{"formula": "the gas-phase protolysis Al(OH)2Cl + H2O → Al(OH)3 + HCl", "xc": "collision-limit rate theory on PW6B95-D3(BJ)//ωB97X-D3(BJ)", "remark": "the same calculation in ωB97M-V missed its lab check on rates; no saddle was found, and the real rate may be far lower", "log10 of an upper bound on the rate constant in cm³ molecule⁻¹ s⁻¹ (100 °C, high-pressure limit)": -13.2, "log10 of an upper bound on the rate constant in cm³ molecule⁻¹ s⁻¹ (200 °C, high-pressure limit)": -12.5, "log10 of an upper bound on the rate constant in cm³ molecule⁻¹ s⁻¹ (300 °C, high-pressure limit)": -12.0, "log10 of an upper bound on the rate constant in cm³ molecule⁻¹ s⁻¹ (400 °C, high-pressure limit)": -11.7}
{"formula": "the gas-phase oxidative addition Rh(Me-amd)(CO) + PH3 → RhH(Me-amd)(PH2)(CO)", "case": "Me-amd: N,N'-dimethylacetamidinate", "xc": "collision theory for hard spheres 5 Å across", "remark": "not checked against measurements; no saddle was found, and the real rate may be far lower; may be far slower at low pressure", "log10 of an upper bound on the rate constant in cm³ molecule⁻¹ s⁻¹ (100 °C, high-pressure limit)": -9.4, "log10 of an upper bound on the rate constant in cm³ molecule⁻¹ s⁻¹ (200 °C, high-pressure limit)": -9.3, "log10 of an upper bound on the rate constant in cm³ molecule⁻¹ s⁻¹ (300 °C, high-pressure limit)": -9.3, "log10 of an upper bound on the rate constant in cm³ molecule⁻¹ s⁻¹ (400 °C, high-pressure limit)": -9.3}